DFT results

Calculations on Sn2S3Se (space group P-1) (+1.6% biaxial strain in the (100) plane) with r2SCAN+D3(BJ) yield a lattice parameter a of 6.429 Å, a lattice constant b of 7.517 Å, a c-axis lattice parameter of 7.518 Å, a D_calc of 4.632 g/cm³, an average nearest-neighbor distance of 2.607 Å and a shortest Se nearest-neighbour distance of 2.698 Å.